{"formula": "trigonal Ba3MgTc2O9", "sg": "#164", "xc": "r²SCAN", "formation enthalpy [eV atom⁻¹]": -2.55}
{"formula": "NiCo3(PO4)4", "sg": "Pm", "xc": "r2SCAN+U shifted to the HSE06 gap", "refractive index along the b axis at 589 nm": 2.10, "refractive index at 589 nm nearly parallel to a*": 2.49, "RI at 589 nm (8° from the c axis)": 2.85}
{"formula": "tetragonal V5CrFe2", "sg": "#139", "xc": "r²SCAN", "minimum V–Fe interatomic distance [angstrom]": 2.54, "minimum V–Cr interatomic distance [angstrom]": 2.55, "closest V–V contact distance [angstrom]": 2.55}
{"formula": "C6H8Cu2Mo3N6O10", "sg": "P-1", "xc": "r2SCAN+rVV10", "shear elastic modulus [GPa]": 11.3, "Young's modulus of elasticity [GPa]": 30.0, "Poisson ratio": 0.33, "crystal density [g/cc]": 3.17, "inverse volume compressibility [GPa]": 26.1, "A^U": 3.0}
{"formula": "triclinic TiNb2O7", "sg": "#1", "xc": "r²SCAN", "m*_DOS (electrons) [m_0]": 1.2, "effective density of states in the conduction band at 300 K [cm^-3]": 3.1e+19, "splitting between the lowest and second-lowest conduction bands [eV]": 0.27, "effective hole mass [m_0]": 12, "hole density-of-states effective mass [m_0]": 9.8, "effective density of states in the valence band at 300 K [cm^-3]": 7.7e+20}
{"formula": "Ca2Rh4Sn3Sb", "sg": "P-4m2", "xc": "r²SCAN", "number of electrons in occupied 5s states per Sb atom": 1.6, "occupied Sb 5s band centre relative to EF [eV]": -10.23, "number of electrons in occupied 5p states per Sb atom": 3.5, "occupied Sb 5p band centre relative to EF [eV]": -3.87}
{"formula": "orthorhombic Ti3FeN", "sg": "#63", "xc": "r²SCAN", "number of electrons in occupied 3d states per Ti atom": 2.8, "occupied Ti 3d band centre relative to EF [eV]": -1.91, "number of electrons in occupied 3d states per Fe atom": 6.9, "occupied Fe 3d band centre relative to EF [eV]": -1.82, "number of electrons in occupied 2p states per N atom": 4.2, "occupied N 2p band centre relative to EF [eV]": -5.02}
{"formula": "monoclinic DyBiBr6", "sg": "#5", "xc": "r2SCAN+rVV10", "electron band mass [m_0]": 2.20}
{"formula": "monoclinic C18H16", "sg": "#14", "xc": "r2SCAN+rVV10 shifted to the HSE06 gap", "photon energy at which the direct absorption coefficient reaches 1 μm⁻¹ [eV]": 4.49, "calculated optical absorption onset relative to Eg [eV]": 0.28, "photon energy at which the direct absorption coefficient reaches 10 μm⁻¹ [eV]": 5.20, "direct contribution to the absorption coefficient at 589 nm [per μm]": 0.00, "ideal solar cell efficiency for a 0.5 μm thick absorber with direct absorption only [%]": 0.0}
{"formula": "trigonal CaSnIrO6", "sg": "#163", "xc": "HSE06", "calculated bandgap [eV]": 1.83}
{"formula": "Fr2TlAs", "sg": "Amm2", "xc": "r2SCAN+rVV10", "E_hull [meV atom⁻¹]": 8, "crystal density [g/cc]": 6.79, "SOC-corrected formation energy [eV atom⁻¹]": -0.403}
{"formula": "hexagonal Ce5Al", "sg": "#191", "xc": "r²SCAN", "ε2 at 0.5 eV excluding the intraband (Drude) term": 104, "ε2 at 0.75 eV excluding the intraband (Drude) term": 73, "ε2 at 1 eV excluding the intraband (Drude) term": 60, "ε2 at 1.25 eV excluding the intraband (Drude) term": 50, "ε2 at 1.5 eV excluding the intraband (Drude) term": 43, "ε2 at 2 eV excluding the intraband (Drude) term": 31}
{"formula": "monoclinic C3H4KN7O", "sg": "#4", "xc": "r2SCAN+rVV10 shifted to the HSE06 gap", "refractive index extrapolated to infinite wavelength": 1.71, "high-frequency dielectric constant ε∞": 2.94, "n(589 nm)": 1.74, "double refraction at long wavelengths": 0.375, "589 nm birefringence": 0.411, "V-number": 33}
{"formula": "CaLaPd10", "sg": "Pmmm", "xc": "r²SCAN", "elastic modulus c44 [GPa]": 44.7, "elastic modulus c55 [GPa]": 50.6, "elastic modulus c66 [GPa]": 50.7}
{"formula": "monoclinic (NH4)2S2O8", "sg": "#14", "xc": "r2SCAN+rVV10", "effective mass of holes in the [10−1] direction [m_0]": 28, "hole effective mass along the b axis [m_0]": 37, "mh at 21° to the (100) plane normal [m_0]": 50}
{"formula": "monoclinic La2Mn2Ge2N", "sg": "#12", "xc": "r²SCAN", "avg. Bader charge (La) [e]": 1.56, "avg. Bader charge (Mn) [e]": 0.61, "avg. Bader charge (Ge) [e]": -1.32, "avg. Bader charge (N) [e]": -1.70}
{"formula": "orthorhombic Ca2Sn", "sg": "#62", "xc": "r²SCAN", "avg. Bader charge (Ca) [e]": 1.32, "avg. Bader charge (Sn) [e]": -2.65}
{"formula": "tetragonal FeTiSbO6", "sg": "#102", "xc": "HSE06", "calculated bandgap [eV]": 3.15}
{"formula": "monoclinic Pu2Ti2O7", "sg": "#12", "xc": "r2SCAN+U", "formation enthalpy [eV atom⁻¹]": -3.41}
{"formula": "hexagonal Ga3Ge", "sg": "#194", "xc": "r²SCAN", "ρλ along the worst axis [×10⁻¹⁶ Ω m²]": 6.24}
{"formula": "hexagonal Sr2CaMg6", "sg": "#191", "xc": "r²SCAN", "density of states at the Fermi level [per eV per atom]": 0.81}
{"formula": "tetragonal Ti2TaPd", "sg": "#123", "xc": "r²SCAN", "zz component of the Ti electric-field-gradient tensor in its principal axis system [×10²¹ V/m²]": 1.23, "titanium electric field gradient (EFG) asymmetry parameter": 0.00, "absolute value of the nuclear quadrupole coupling constant of titanium [MHz]": 7.34, "highest Ti NQR frequency [MHz]": 1.57, "zz component of the Ta electric-field-gradient tensor in its principal axis system [×10²¹ V/m²]": 26.8, "tantalum electric field gradient (EFG) asymmetry parameter": 0.00}
{"formula": "hexagonal La3MnWO6S3", "sg": "#176", "xc": "r²SCAN", "avg. Bader charge (La) [e]": 2.15, "avg. Bader charge (Mn) [e]": 1.29, "avg. Bader charge (W) [e]": 3.06, "avg. Bader charge (O) [e]": -1.24, "avg. Bader charge (S) [e]": -1.11}
{"formula": "Ti3VN", "sg": "Pm-3m", "xc": "r²SCAN", "minimum Ti–N interatomic distance [angstrom]": 2.06, "minimum Ti–V interatomic distance [angstrom]": 2.91}